First-principles data

* rhombohedral Mg₄Zn₃O₇ (space group R3m), -1.5% equibiaxial strain in (112̄0): CHGNet 0.3.0 (machine-learned potential) volume 9.7 Å³/atom
* Cu4AuSn (space group C2): PBEsol volume 14.0 Å³/atom